Computed values

According to HSE, Mo1 Nb1 O4 (space group Cmmm, No. 65) has a sizes of the largest moments within atomic spheres (Mo) of 1.65 μB.
At the HSE level, Ag1 I4 Li1 Mn1 (space group I-4, No. 82) shows a sizes of the largest moments within atomic spheres (Mn) of 4.54 μB.
At the HSE level, Bi2 Ni1 O6 Zr1 (space group P21/c, No. 14) shows a sizes of the largest moments within atomic spheres (Ni) of 1.73 μB.
According to HSE, Fe2V3P6O24Te (space group P1) has a sizes of the largest moments within atomic spheres (Fe) of 3.54 μB and a sizes of the largest moments within atomic spheres (V) of 1.54 μB.
At the HSE level, Ag1 Al3 B4 O12 (space group R32, No. 155) shows a sizes of the largest moments within atomic spheres (Ag) of 0.62 μB and a sizes of the largest moments within atomic spheres (O) of 0.16 μB.
At the HSE level, Ac3 Cu2 Ga1 O9 (space group P-3m1, No. 164) shows a sizes of the largest moments within atomic spheres (Cu) of 1.02 μB and a sizes of the largest moments within atomic spheres (O) of 0.11 μB.
At the HSE level, gamma-Na2UF6 shows a sizes of the largest moments within atomic spheres (U) of 1.68 μB.
According to HSE, Br9 Cs3 Li2 Y1 (space group P-3m1, No. 164) has a sizes of the largest moments within atomic spheres (Br) of 0.23 μB.